First-principles data

r2SCAN predicts that Zn4Cu2Mg (space group I4/mmm) has a theoretical energy band gap of 0.00 eV. HSE06 predicts that NaLiTcF6 (space group P-31c) has a theoretical energy band gap of 4.49 eV.